Simulation summary

1. 4H-SiC, Mg–Sc defect pair (Mg(Si)–Sc(Si)), 4H polytype, charge -1, spin 1, on the hexagonal site of Si and the quasi-cubic site of Si, about C1 symmetry, nucleus: Mg with 4 C at 2.06 to 2.14 Å, part of the defect, 2.09 Å from the atom with the most spin: PBEsol on HSE06 geometries (remark: the ground state is unsure) ²⁵Mg quadrupolar coupling constant CQ -11.1 MHz, ∫(ρ↑ − ρ↓) dV over the atom's Voronoi cell 0.066 electrons
2. cubic BAs in F-43m, Cu replacing B, charge -2, atom: As with 3 B at 2.05 Å and 1 Cu at 2.21 Å, 2.2 Å from the defect: r²SCAN ΔSCF (remark: such values missed their lab check; one k-point can split like atoms by about 0.3 eV) As 3d BE shift vs. pristine crystal -1.84 eV, initial-state As 3d binding-energy shift with respect to the pristine crystal -1.81 eV, final-state term of the As 3d CLS (referenced to the defect-free bulk) -0.03 eV
3. β-Si3N4(0001) functionalized with NH2 at 6.0/nm² and NH at 6.0/nm², band of the Si-N stretch of NH2 bonded to Si (mixed with the motion of the slab's own bonds; 4 modes per cell) at the reacting site before the step N-H* + Hf(MeCp)2Me(OMe) → N-Hf(MeCp)2(OMe)* + CH4, A_cell = 1.5 nm²: r²SCAN+rVV10 (remark: not checked against measurements) infrared intensity per cell for polarization perpendicular to the surface 90 km/mol
4. substitutional Al on the Hf site in the TiN(001)/m-HfO2(010)/TiN(001) MIM stack, O-rich by 7.5 per nm², in monoclinic HfO2, 8.5 Å from the outermost electrode layer at interface 1, site with 7 O nearest neighbours, areal density 9.4×10¹³ cm⁻²: DFT-HSE06 (remark: one site in one model; far spins add noise; a hybrid's energy for a metal is a doubtful reference; not checked against measurements) formation enthalpy at the electrode's Fermi energy, relative to fcc Al and hcp Hf metals 2.75 eV